DFT results

| crystal | space group | method | remark | result |
|---|---|---|---|---|
| GdHBrF | R-3m | r²SCAN+rVV10 | - | mean Bader charge (Gd) 2.08 e; mean Bader charge (H) -0.62 e; mean Bader charge (Br) -0.65 e; mean Bader charge (F) -0.82 e |
| Y3CmS6 | P2_1/m | r2SCAN meta-GGA | - | nearest neighbours (Y–S) 2.66 Å; nearest neighbours (Cm–S) 2.86 Å |
| Fe9Hf2Y | R-3m | r2SCAN meta-GGA | - | nearest neighbours (Fe–Fe) 2.45 Å; nearest neighbours (Hf–Fe) 2.87 Å; nearest neighbours (Y–Fe) 2.89 Å |
| PtRh5Y6 | Cmmm | r2SCAN meta-GGA | - | states at the Fermi level per eV per atom of its element (Y 4d) 0.34; states at the Fermi level per eV per atom of its element (Rh 4d) 0.46; states at the Fermi level per eV per atom of its element (Pt 5d) 0.23 |
| Sn6CaSr2 | C2/m | r2SCAN meta-GGA | - | reflectance (450 nm) 57 %; reflectance (550 nm) 59 %; reflectance (633 nm) 58 %; reflectance (650 nm) 58 % |
| Sr3P3N7 | P2/c | r2SCAN meta-GGA | - | mean Bader charge (Sr) 1.56 e; mean Bader charge (P) 3.57 e; mean Bader charge (N) -2.20 e |
| NH4SbCl6 | C2/c | r²SCAN+rVV10 | - | mean Bader basin volume (N) 15.9 Å³; mean Bader basin volume (H) 3.0 Å³; mean Bader basin volume (Sb) 12.2 Å³; mean Bader basin volume (Cl) 29.5 Å³ |
| In2K3RbBr6 | C2/m | r²SCAN+SOC | - | valence spin splitting 0.00 meV; valence spin splitting coefficient α 0.00 eV Å; conduction spin splitting 0.00 meV; conduction spin splitting coefficient α 0.00 eV Å |
| CaSrTl2Br6 | R3 | r²SCAN+rVV10 shifted to the HSE06 gap | - | onset of direct absorption at 1 per μm 5.06 eV; calculated onset above band gap 0.06 eV; onset of direct absorption at 10 per μm 5.12 eV; direct absorption at 589 nm 0.00 per μm; efficiency of an ideal solar cell 0.5 μm thick by direct absorption 0.0 % |
| LaPS4 | P2_1/m | r²SCAN+rVV10 | - | electron mass (at 20° from the normal to the bc plane) 0.49 m_e; electron mass (along b) 0.83 m_e; electron mass (at 19° from [10−1]) 0.93 m_e |
| Y2IrSi3 | Fmmm | r2SCAN meta-GGA | metallic, and in good metals electrons carry most of the heat | bulk over shear modulus 1.58; longitudinal sound speed 5.79 km/s; transverse sound speed 3.40 km/s; mean sound speed 3.76 km/s; Debye temperature 417 K; minimum lattice thermal conductivity 0.97 W/(m K) |
| Ga3AgY3 | C2/m | r2SCAN meta-GGA | - | elastic constant (C11) 130 GPa; elastic constant (C12) 55.0 GPa; elastic constant (C13) 44.5 GPa; elastic constant (C22) 133 GPa; elastic constant (C23) 48.3 GPa; elastic constant (C33) 129 GPa |